- adsorbed H2 on the aluminum-terminated (100) surface of RuAl already bearing 3.7 N(CH3)2 per square nanometer, 1.07 nm² cell: rev-vdW-DF2 (remark: the layer rearranges into a lower form than its reference) H-H bond length within the adsorbate 0.75 Å